NiPdCo6 (P3m1), (11-20) surface plane, 3.8-Å-thick slab
functional: r²SCAN
net magnetization: 1.66 μB per atom

AgScSrSSe2 (Cmcm), (110) surface plane, 7.7-Å-thick slab
functional: MS1
conduction band minimum below the vacuum level: 2.88 eV

PbSnSeTe (P2/m), neutral Sn vacancy, 32-atom cell, from the pure elements
functional: HSE
remark: doubtful: it includes the strain energy of another functional's geometry
ΔE_f: 1.02 eV

Al3CaGe (P1), Y-on-Ca substitution (Y_Ca), 1 of 5 replaced
functional: MACE-MPA-0 (machine-learned potential)
remark: doubtful
substitution energy E_sub: -0.08 eV

YbAu2Si2 (I4/mmm), (100) surface, 10.6 Å film
functional: HSE03
remark: doubtful
density of states within about 0.2 eV of the Fermi energy: 0.364 states/eV per atom

Al2Cu8AgPt (P1)
functional: HSE
density of states within about 0.4 eV of the Fermi energy: 0.226 states/eV per atom

europium (Eu) (P63/mmc), (10-11) surface plane, 11.6-Å-thick slab
functional: GGA-PBEsol
near-E_F spin polarization: 41.30 %
largest local spin magnetic moment μ_spin: 7.308 μ_B

CuInSn (P4/nmm), (100) surface, 4.5 Å film
functional: r²SCAN
electron work function: 4.17 eV

AuIrSr2C (P4/mmm), P-on-C substitution (P_C), 1 of 6 replaced
functional: OFR2
remark: doubtful: it includes the strain energy of another functional's geometry
substitution energy E_sub: -0.75 eV

GaRh4Sc3 (R-3m), neutral missing Ga atom (v_Ga), supercell size: 32 atoms
functional: HSE03
density of states within about 0.4 eV of the Fermi energy: 0.253 states/eV per atom

SnGe2 (C2/m), (100) surface plane, slab thickness 9.0 Å, H-passivated
functional: HSE
remark: doubtful: this k-mesh is coarse for a metal
conduction band minimum below the vacuum level: 3.81 eV

Cd7MgS8 (P3m1)
functional: HSE
calculated largest eigenvalue gap in the neighborhood of the Fermi level: 2.457 eV
calculated occupied-unoccupied gap: 2.457 eV

CsSnF2Br (Cm), neutral Li interstitial, 35-atom cell
functional: GGA-PBEsol
remark: doubtful
largest local spin magnetic moment μ_spin: 0.096 μ_B

Th3P4-type hafnium(IV) nitride, Cr-on-Hf substitution (Cr_Hf), 1 of 12 replaced
functional: r²SCAN
total spin magnetic moment of the cell: 2 μ_B
largest local spin magnetic moment μ_spin: 2.031 μ_B

IrTiGe (P-62c), Hf-on-Ti substitution (Hf_Ti), 1 of 12 replaced
functional: GGA-PBEsol
density of states within about 0.4 eV of the Fermi energy: 0.450 states/eV per atom

Sn3Ge13 (Cm), neutral missing Sn atom (v_Sn) (site 1 of 3), supercell size: 48 atoms
functional: r²SCAN
density of states within about 0.4 eV of the Fermi energy: 0.141 states/eV per atom

Fe4CoPt3 (I4/mmm), (100) surface, 7.5 Å film
functional: GGA-PBEsol
net magnetization: 1.81 μB per atom

Al5IrFe4, slab cut parallel to the (110) plane, roughly 8 Å in thickness, outermost Al sites occupied by In
functional: GGA-PBEsol
mean nearest-neighbour distance: 2.521 Å
z_max − z_min of the atomic positions: 7.939 Å
separation between a replacement atom and the closest atom in the rest of the thin film: 2.642 Å

Ti2AlC MAX phase (P63/mmc), Pt substituting for Ti, 6.25% Pt
functional: r²SCAN
lattice parameter a: 3.041 Å
unit cell dimension c: 13.69 Å
avg. dopant–NN distance (3 neighbors): 2.257 Å
ΔV/V (per-atom volumes): -1.105 %

CoPrGe (P4/nmm), (100) surface plane, 4.1-Å-thick slab
functional: BEEF-vdW
electron work function: 3.38 eV

Mg5ZnGa6 (Immm), (001) surface, 12.7 Å film
functional: HISS
remark: doubtful: it includes the strain energy of another functional's geometry
surface energy per unit area: 0.69 J/m²

Mo4V (C2/m), (010) surface plane, 8.7-Å-thick slab
functional: HSEsol+SOC
density of states within about 0.2 eV of the Fermi energy: 0.592 states/eV per atom

Hf2Mo2C3 (C2/m), (110) surface, 9.0 Å film
functional: vdW-DF3-opt2
remark: doubtful: it includes the strain energy of another functional's geometry
surface energy per unit area: 3.14 J/m²

Zn4K2SrRb5Ge4 (P1), intermediate defect pair
functional: r²SCAN+rVV10
remark: doubtful: the reference from which the result counts may be unsound
pair interaction energy E_int (negative values indicate attraction): -0.281 eV